Task: estimate the r2SCAN+rVV10 result for the reaction [C2H3O2]* + HfCpCl3 → Cl* + [C2H3O2]Hf(C5H5)Cl2 (HfCpCl3 = trichloro(cyclopentadienyl)hafnium) at a full inhibitor layer of acetic acid (bound by AcOH + NH2* → C2H3O2* + NH3; 4.3 per nm²), less one molecule per cell, on amorphous Si3N4 with surface densities of 4.3 NH2 and 4.3 NH per nm² (supercell area of 1.16 nm²) (remark: not checked against measurements; its edge-sharing tetrahedra may be unusually reactive; one patch of a glass that a learned potential made; the slab has a lower form).
Answer: ΔE_TS (vs. separated reactants) 0.64 eV, activation barrier relative to the adsorbed state 2.10 eV, ΔE_rxn (separated reactants → adsorbed products) -0.76 eV and reaction energy including product desorption, relative to the separated reactants 0.11 eV